Calculated properties

r²SCAN molecular dynamics run on fluorinated monoclinic HfO2(-111), with 18.3 F per nm², one impact of a neutral 25 eV He atom, incident along the normal, on a line that passes 1.14 Å from F 1.0 Å above the top and 1.30 Å from Hf 0.5 Å below the top, slab at 0 K (remark: one trajectory, not a mean) finished: shortest distance reached between the projectile and any fluorine atom = 1.27 Å, shortest distance reached between the projectile and any hafnium atom = 1.28 Å, shortest distance reached between the projectile and any oxygen atom = 1.08 Å